Calculations on a single adatom of H on a one-layer-thick WS<sub>2</sub> sheet with r²SCAN+rVV10 yield a shortest distance to an S atom at the transition state of the lowest-barrier hop of 1.83 Å, a vertical distance above the clean surface's outermost atom at the saddle of the minimum-barrier hop of 0.98 Å, a Bader charge at the transition state of the lowest-barrier hop of 0.05 e and an absolute Hirshfeld spin moment of the adatom at the saddle point of the easiest hop of 0.26 μB.